Computed values

Calculations on a nitrogen–silicon defect pair (N_O–Si_La) in A-lanthanum oxide (charge -1, spin 1/2, on the O site with 4 La at a mean 2.39 Å, about C1 symmetry, nucleus: Si with 3 O at 1.67 to 1.71 Å, 1 N at 1.70 Å and 1 La at 3.16 Å, part of the defect, 3.92 Å from the atom with the most spin) with HSE06 (remark: this charge is never the stable one; the cell is far too small for this state) yield a Voronoi spin population of the atom of 0.004 electrons, a PAW-sphere s spin population of the atom of 0.002 electrons, a local p-channel spin population (PAW-sphere projection) of 0.001 electrons and an integrated d spin density inside the atomic PAW sphere of 0.001 electrons.